Formula & Space group & System & Method & Remark & Result \\
\hline
alpha-Al₂O₃ & - & Ni_Al, charge +1, atom: Ni with 6 O at 1.88 to 1.90 Å, part of the defect & r2SCAN ΔSCF & such values missed their lab check, which had only other elements & initial-state Ni 2p binding-energy shift with respect to the Ni interstitial with charge 0 9.29 eV \\
monoclinic HfO₂ & P2₁/c & Niᵢ, charge 0, atom: Ni with 4 O at 1.87 to 2.31 Å and 5 Hf at 2.59 to 2.75 Å, part of the defect & r2SCAN ΔSCF & such values missed their lab check, which had only other elements & initial-state Ni 2p binding-energy shift with respect to the Ni interstitial with charge +2 -3.44 eV \\